DFT results

otherwise clean Si0.5Ge0.5(001)-2×1, strained to the lattice of Si (−2.0%), reaction SiH2Cl* → SiH2* + Cl* (decomposition of an adsorbed fragment; the group's Cl moves to a surface Si atom that is three or more bonds from its site, and its Si atom bonds to a surface Si atom that is two bonds from its site) at the two atoms of one dimer (Si-SiH2Cl and Si-Cl), 2.36 nm² cell by r2SCAN+rVV10 (remark: one random arrangement of the alloy; the reference surface relaxed to a lower form) -> Cl-Si distance at the transition state (a bond that the reaction forms) 2.33 Å, Si-Si distance at the transition state (a bond that the reaction forms) 3.05 Å, Si-Cl distance at the transition state (a bond that the reaction breaks) 2.46 Å, lower bound on the transition state's imaginary frequency 163 cm-1